DFT results

| crystal | space group | case | theory | remark | result |
|---|---|---|---|---|---|
| Ta₃Nb₄Ru₆ | R3̄m | - | PET-OMat-S (machine-learned potential) | without LO-TO splitting | highest optical phonon frequency at Γ 277 cm^-1 |
| TiCr₂S₆ | C2/m | uniaxial [010] strain of -0.75% | rVV10 | - | average volume per atom 18.2 Å³/atom |
| ScPd₆Te | P4/mmm | - | r2SCAN-L | - | average volume per atom 16.5 Å³/atom |
| NbAl₈ | I4/mmm | - | HSE06 | - | theoretical electronic band gap 0.00 eV |
| NaLaZr₂O₆ | C2/c | - | PBEsol | - | energy per atom referenced to the R3 structure 126.3 meV atom⁻¹ |
| Y3CoAl3Si2 | P-62m | +3% shear strain between [0001] and [1-100] | r2SCAN | - | average nearest-neighbor distance ⟨dNN⟩ 2.672 Å; minimum first-shell distance around Co 2.567 Å; first-shell Co bond distance (max.) 2.775 Å |
| FeC4O4 | Ibam | on the lattice of RuC4O4 | CAM-B3LYP | - | theoretical electronic band gap 5.52 eV |
| MoAl₂ | I4/mmm | constrained to the CoAl₂ lattice | HISS | - | DOS near EF (about ±0.2 eV) 0.662 states/eV per atom; average Fermi velocity 4.102 10⁵ m/s |
| Y₄AlS₃ | I4/mmm | constrained to the Y₄InS₃ lattice | PBEsol | - | elastic modulus C33 188.6 GPa; elastic modulus C44 32.82 GPa; ν_VRH 0.233; aggregate compressional wave velocity VP 5.524 km s⁻¹; transverse sound velocity vt of the polycrystalline aggregate 3.260 km s⁻¹; Debye characteristic temperature from elastic data 380.9 K |
| Pb4Si7C | Pm | - | optB88-vdW | doubtful: it includes the strain energy of another functional's geometry | E_form 0.39 eV atom⁻¹ |
| CO2 | P6222 | - | HSE06 | - | theoretical electronic band gap 8.67 eV |
| V₃Se₄ | P1̄ | uniaxial [100] strain of +0.75% | PBEsol | - | magnetic moment per atom 0.00 Bohr magnetons per atom |
| CsMg₃ZnPAs₂ | Pmm2 | - | LDA | doubtful: it includes the strain energy of another functional's geometry | E_form -0.60 eV atom⁻¹ |
| Sr3Sb2O8 | R-3m | +2% biaxial strain in the (0001) plane | evGW@r2SCAN | - | theoretical minimum direct energy gap 5.715 eV |
| SmOF | P4/nmm | - | HSE06 | - | largest single-site spin moment (m_max) 4.893 μ_B |
| K2MgCoH6 | P-3m1 | at 2.5 GPa | r2SCAN | - | a 5.553 Å; unit-cell parameter c 4.734 Å; theoretical density 2.200 g/cm^3; average nearest-neighbor distance ⟨dNN⟩ 1.854 Å; minimum first-shell distance around K 2.665 Å; first-shell K bond distance (max.) 2.791 Å |